Computed values

Q: What does MS2 give for Ag1 Mo1 (Cmme, No. 67) (remark: doubtful: it includes the strain energy of another functional's geometry)?
A: The enthalpy of formation is 0.26 eV atom⁻¹.

Q: What does CHGNet 0.3.0 (machine-learned potential) give for WGe2 (I4/mmm) (-0.5% biaxial strain in the (100) plane)?
A: The min. optical phonon freq. at Γ (imag. as negative) is 70.51 cm^-1.